Computed values

With DFT (r2SCAN), we obtain for B substituting for Si (site 1 of 2) in two-layer pseudowollastonite (calcium metasilicate) [C2/c, monoclinic] (1 in 6) a substitution energy E_sub of 3.50 eV.
With DFT (r2SCAN), we obtain for Hg substituting for Cu in CuBS2 [I-42d] (1 in 8) a substitution energy E_sub of 3.40 eV.
Calculations on Sr substituting for Ba (site 2 of 2) in Ba2NiP [R3m, rhombohedral] (1 in 14) with hybrid DFT (HSE06) yield a substitution energy E_sub of 0.02 eV.
Calculations on Hf substituting for Fe (next to 4 Fe and 4 Si) in D03 triiron silicide (1 in 24) with r2SCAN-L (remark: doubtful: it includes the strain energy of another functional's geometry) yield a substitution energy E_sub of 0.90 eV.
With mBEEF, we obtain for N substituting for C (next to 6 Ti) in Ti2Mo2C3 [R-3m] (1 in 12) (remark: doubtful: it includes the strain energy of another functional's geometry) a substitution energy E_sub of -2.17 eV.
With rVV10, we obtain for Bi substituting for Se (site 5 of 5) in Pt3S3Se5Ti [Cm, monoclinic] (1 in 10) (remark: doubtful: it relaxed to a cell whose proportions differ from the given one's by over 8%) a substitution energy E_sub of 0.60 eV.
Calculations on Ru substituting for In (site 1 of 2) in bixbyite In2O3 [Ia-3] (1 in 16) with DFT (PBEsol) yield a substitution energy E_sub of 2.72 eV.
Calculations on Hf substituting for Zr in N4YZr3 [Pm-3m, cubic] (1 in 12) with DFT (r2SCAN) yield a substitution energy E_sub of 0.10 eV.
With DFT (r2SCAN), we obtain for Se substituting for N in BHf5N4 [I4/m, tetragonal] (1 in 12) (remark: doubtful) a substitution energy E_sub of 4.16 eV.
With PET-OMat-S+D3(BJ) (machine-learned potential), we obtain for As substituting for Se in S4Se3Zn7 [R3, rhombohedral] (1 in 6) a substitution energy E_sub of 1.96 eV.
Calculations on Ta substituting for Sb (5-fold site) in Sb2AsS2 [C2/m] (1 in 12) with r2SCAN+D3(BJ) yield a substitution energy E_sub of -0.64 eV.
Calculations on In substituting for Ge in Ge3Ti5 [P-31m, trigonal] (1 in 18) with PET-OMAD-S (machine-learned potential) yield a substitution energy E_sub of 2.02 eV.